[hybrid DFT (HSE06)] V_Si near the HfO2/Si(001) interface, 4.6 Å into the Si from interface 2, the lower (001) face of Si against HfO2, at a site bonded to 4 Si (remark: one site in one model; the defect moves or rebonds away from this site; this method missed its lab check): a_iso (29Si, atom with the most spin, q = -1) = -277.7 MHz
[BEEF-vdW on rev-vdW-DF2 geometries] pristine (110) surface of rutile GeO2, ordered monolayer of the phosphonic acid C8H19O3P (R-PO(OH)2 → RPO3H* + H*, R = octyl, H* on a surface anion), 3.74 molecules/nm², 2 per cell (remark: this kind of calculation missed its lab check; sensitive to the slab's thickness; such changes were mostly too negative; a proton has passed between the heads, so the equation gives their average form): vacuum level shift ΔE_vac on coating, excluding band bending = -2.28 eV